With DD-r2SCANH with spin-orbit coupling, we obtain for K₂UTeO₇ (space group P2₁/c) a minimum direct energy gap less the fundamental gap with the dielectric-dependent hybrid DD-r²SCANH of 0.04 eV.

With DD-r2SCANH with spin-orbit coupling, we obtain for Ba₃AlP₃ (space group Cmce) a minimum direct energy gap less the fundamental gap with the dielectric-dependent hybrid DD-r²SCANH of 0.06 eV.

With DD-r2SCANH with spin-orbit coupling, we obtain for K2WSe4 (space group Pnma) a minimum direct energy gap less the fundamental gap with the dielectric-dependent hybrid DD-r²SCANH of 0.00 eV.

Calculations on hafnium germanate (HfGeO₄) (space group I4₁/amd) with DD-r2SCANH with spin-orbit coupling yield a minimum direct energy gap less the fundamental gap with the dielectric-dependent hybrid DD-r²SCANH of 0.00 eV.

With DD-r2SCANH with spin-orbit coupling, we obtain for SrAlSiN₃ (space group Pmc2₁) a minimum direct energy gap less the fundamental gap with the dielectric-dependent hybrid DD-r²SCANH of 0.03 eV.

With DD-r2SCANH with spin-orbit coupling, we obtain for ordered Mg₀.₂₅Cd₀.₇₅Se (space group Pmn2₁) a minimum direct energy gap less the fundamental gap with the dielectric-dependent hybrid DD-r²SCANH of 0.00 eV.

With DD-r2SCANH with spin-orbit coupling, we obtain for SrCa₂O₃ (space group P3̄m1) a minimum direct energy gap less the fundamental gap with the dielectric-dependent hybrid DD-r²SCANH of 0.31 eV.

With DD-r2SCANH, we obtain for alpha-potassium erbium tungstate (remark: 4f levels left out) a minimum direct energy gap less the fundamental gap with the dielectric-dependent hybrid DD-r²SCANH of 0.02 eV.

With DD-r2SCANH with spin-orbit coupling, we obtain for AlGeSe (space group R-3m) a minimum direct energy gap less the fundamental gap with the dielectric-dependent hybrid DD-r²SCANH of 0.14 eV.

Calculations on RbKO (space group R3̄m) with DD-r2SCANH with spin-orbit coupling yield a minimum direct energy gap less the fundamental gap with the dielectric-dependent hybrid DD-r²SCANH of 0.28 eV.

Calculations on CuAu-ordered GaAlAs2 (space group P-4m2) with DD-r2SCANH with spin-orbit coupling yield a minimum direct energy gap less the fundamental gap with the dielectric-dependent hybrid DD-r²SCANH of 0.09 eV.

With DD-r2SCANH, we obtain for CsTbS₂ (space group P6₃/mmc) (remark: 4f levels left out) a minimum direct energy gap less the fundamental gap with the dielectric-dependent hybrid DD-r²SCANH of 0.64 eV.

With DD-r2SCANH with spin-orbit coupling, we obtain for NaTaN₂ (space group R3̄m) a minimum direct energy gap less the fundamental gap with the dielectric-dependent hybrid DD-r²SCANH of 0.59 eV.

Calculations on Nd₃TaO₇ (space group Cmcm) with DD-r2SCANH (remark: 4f levels left out) yield a minimum direct energy gap less the fundamental gap with the dielectric-dependent hybrid DD-r²SCANH of 0.00 eV.

With DD-r2SCANH with spin-orbit coupling, we obtain for RbYS2 (space group R-3m) a minimum direct energy gap less the fundamental gap with the dielectric-dependent hybrid DD-r²SCANH of 0.74 eV.

With DD-r2SCANH with spin-orbit coupling, we obtain for Ag₂Al₂Se₃S (space group C2) a minimum direct energy gap less the fundamental gap with the dielectric-dependent hybrid DD-r²SCANH of 0.00 eV.

Calculations on skutterudite Sn₃Ir₂Se₃ with DD-r2SCANH with spin-orbit coupling yield a minimum direct energy gap less the fundamental gap with the dielectric-dependent hybrid DD-r²SCANH of 0.00 eV.

With DD-r2SCANH with spin-orbit coupling, we obtain for beta-niobium oxynitride a minimum direct energy gap less the fundamental gap with the dielectric-dependent hybrid DD-r²SCANH of 0.13 eV.

With DD-r2SCANH with spin-orbit coupling, we obtain for ordered Sb₂Te₁.₅Se₁.₅ (space group Pmc2₁) a minimum direct energy gap less the fundamental gap with the dielectric-dependent hybrid DD-r²SCANH of 0.06 eV.

With DD-r2SCANH with spin-orbit coupling, we obtain for argyrodite Cu₇PS₆ (space group P2₁3) a minimum direct energy gap less the fundamental gap with the dielectric-dependent hybrid DD-r²SCANH of 0.00 eV.

Calculations on K₂SiTe₅ (space group I4/mcm) with DD-r2SCANH with spin-orbit coupling yield a minimum direct energy gap less the fundamental gap with the dielectric-dependent hybrid DD-r²SCANH of 0.00 eV.

With DD-r2SCANH with spin-orbit coupling, we obtain for Ca₂ZrO₄ (space group Pbca) a minimum direct energy gap less the fundamental gap with the dielectric-dependent hybrid DD-r²SCANH of 0.11 eV.

Calculations on Cs3Ca2Cl7 (space group I4/mmm) with DD-r2SCANH with spin-orbit coupling yield a minimum direct energy gap less the fundamental gap with the dielectric-dependent hybrid DD-r²SCANH of 0.10 eV.

Calculations on BaWTeO₅F₂ (space group P2₁/c) with DD-r2SCANH with spin-orbit coupling yield a minimum direct energy gap less the fundamental gap with the dielectric-dependent hybrid DD-r²SCANH of 0.00 eV.

With DD-r2SCANH, we obtain for magnesium orthovanadate (Mg₃V₂O₈) (space group Cmce) a minimum direct energy gap less the fundamental gap with the dielectric-dependent hybrid DD-r²SCANH of 0.02 eV.

Calculations on In2SbP (space group I-42d) with DD-r2SCANH with spin-orbit coupling yield a minimum direct energy gap less the fundamental gap with the dielectric-dependent hybrid DD-r²SCANH of 0.00 eV.

Calculations on CuCdAlTe₃ (space group I4̄2d) with DD-r2SCANH with spin-orbit coupling yield a minimum direct energy gap less the fundamental gap with the dielectric-dependent hybrid DD-r²SCANH of 0.00 eV.

With DD-r2SCANH with spin-orbit coupling, we obtain for magnesium indium selenide (MgIn₂Se₄) (space group R3̄m) a minimum direct energy gap less the fundamental gap with the dielectric-dependent hybrid DD-r²SCANH of 0.00 eV.

Calculations on Ti₈O₁₃ (space group R3̄) with DD-r2SCANH yield a minimum direct energy gap less the fundamental gap with the dielectric-dependent hybrid DD-r²SCANH of 0.12 eV.

Calculations on gallium niobate (GaNbO₄) (space group C2/m) with DD-r2SCANH with spin-orbit coupling yield a minimum direct energy gap less the fundamental gap with the dielectric-dependent hybrid DD-r²SCANH of 0.30 eV.

With DD-r2SCANH with spin-orbit coupling, we obtain for AgMg₂GaTe₄ (space group I4̄2m) a minimum direct energy gap less the fundamental gap with the dielectric-dependent hybrid DD-r²SCANH of 0.00 eV.

Calculations on Mg₄TiN₄ (space group Cmcm) with DD-r2SCANH yield a minimum direct energy gap less the fundamental gap with the dielectric-dependent hybrid DD-r²SCANH of 0.02 eV.